Simulation summary

surface reaction MoF2_ads → MoF_ads + F_ads on single-crystal Mo(110) by rev-vdW-DF2 → Mo-F distance in the transition state (breaking bond) 2.29 Å, magnitude of the transition state's imaginary frequency (rigid slab) 70 cm-1, net Bader charge on the adsorbate in the transition state -0.64 e, zero-point correction to the forward barrier -0.03 eV
transfer of one fluorine atom from adsorbed MoNF4 to the Mo/N-terminated β-Mo2N(001) surface to leave adsorbed MoNF3 by rev-vdW-DF2 (remark: the barrier may be too low, as DFT didn't follow the whole path) → Mo-F distance in the transition state (breaking bond) 3.36 Å, magnitude of the transition state's imaginary frequency (rigid slab) 98 cm-1, net Bader charge on the adsorbate in the transition state -1.85 e, zero-point correction to the forward barrier -0.01 eV
elementary step MoF6* → MoF5* + F* on Si-terminated MoSi2(112) (tetragonal phase) at an initial F* coverage of 9.7 nm⁻², 1.24 nm² cell by rev-vdW-DF2 (remark: the barrier may be too high, as the path starts above the reactants' lowest state; the surface itself rearranges; the layer rearranges into a higher form than its reference, and a lower one may exist; may include a further rebuilding of the surface) → Mo-F distance in the transition state (breaking bond) 2.74 Å, magnitude of the transition state's imaginary frequency (rigid slab) 31 cm-1, net Bader charge on the adsorbate in the transition state -1.40 e, zero-point correction to the forward barrier -0.02 eV
reaction of adsorbed MoF6 with adsorbed Si to form adsorbed MoF5 and adsorbed SiF on the Si-terminated (110) facet of Mo3Si by rev-vdW-DF2 → Mo-F distance in the transition state (breaking bond) 2.15 Å, F-Si distance in the transition state (forming bond) 2.27 Å, magnitude of the transition state's imaginary frequency (rigid slab) 134 cm-1, net Bader charge on the adsorbate in the transition state -1.26 e, zero-point correction to the forward barrier 0.00 eV